Calculated properties

AM05 gives an In(Si) center (6-fold site) in spinel trisilicon tetranitride (1 in 12) (remark: doubtful: it includes the strain energy of another functional's geometry) a substitutional energy of 6.75 eV. DFT-PBE predicts that Ge substituting for Nb in Ba3SrNb2O9 (P-3m1) (1 in 4) has a substitutional energy of 6.15 eV. DFT-r2SCAN predicts that a Ni(Ru) center (site 2 of 2) in intermetallic NbRu₃ (P4/mmm, no. 123) (under -1.6% of biaxial strain in the (001) plane, 1 in 24) has a substitutional energy of -0.32 eV. MACE-MPA-0 (machine-learned potential) predicts that a Ga(Al) center in TaAlB₄ (tantalum aluminum boride) (Pmmm, no. 47) (1 in 4) has a substitutional energy of 1.89 eV. SevenNet-0 (machine-learned potential) predicts that a Zn(Al) center in fluorite-type CuAl₂ (1 in 16) has a substitutional energy of 0.27 eV. MACE-MPA-0 (machine-learned potential) predicts that Al substituting for Ge in Ge3N4 (I-43d) (1 in 12) has a substitutional energy of -2.05 eV. DFT-r2SCAN gives a Ga(Si) center in trimolybdenum silicide (Fm-3m, no. 225) (1 in 8) a substitutional energy of 0.61 eV. SevenNet-l3i5 (machine-learned potential) predicts that Al substituting for Si (10-fold site) in CoNiSi4 (R-3m) (1 in 16) has a substitutional energy of -0.23 eV. DFT-PBE gives a Ta(Mo) center in beta-moly disilicide (P6₂22, no. 180) (1 in 9) a substitutional energy of 0.10 eV. DFT-PBEsol predicts that a Mg(Al) center (site 1 of 4) in Al₂GaN₃ (aluminum gallium nitride) (P3m1, no. 156) (1 in 16) has a substitutional energy of 3.21 eV. DFT-PBEsol gives a Pd(Cu) center in intermetallic CoCuAl (F-43m, no. 216) (1 in 8) a substitutional energy of -0.47 eV. DFT-PBE gives a Sb(Ge) center in B20 RuGe (P2₁3, no. 198) (1 in 16) (remark: doubtful: it includes the strain energy of another functional's geometry) a substitutional energy of 1.08 eV. PET-MAD-S 1.6 (machine-learned potential) predicts that Al substituting for Ge in a sheet of GeGaSbTe4 (1 in 4) has a substitutional energy of -0.91 eV. vdW-DF-cx predicts that Sb substituting for Mg (site 2 of 3) in Mg5ZnO6 (Cmmm) (1 in 10) (remark: doubtful: it includes the strain energy of another functional's geometry) has a substitutional energy of 7.86 eV. r2SCAN+rVV10 gives a Pb(Sb) center (site 2 of 2) in GST-124 (R3m, no. 160) (1 in 8) a substitutional energy of -0.61 eV. DFT (LDA) predicts that a W(Nb) center in TiNbSi₄ (titanium niobium silicide) (F222, no. 22) (1 in 6) (remark: doubtful: it includes the strain energy of another functional's geometry) has a substitutional energy of 0.76 eV.